Computed values

amorphous 3:1:2 indium-gallium-zinc oxide, O atom (bonded to 1 Ga and 2 Zn at 1.80 to 1.89 Å), no defects, quench #6 by r2SCAN with semicore states (remark: such values missed their lab check; a learned potential made the glass) → ¹⁷O quadrupolar coupling constant C_Q 4.78 MHz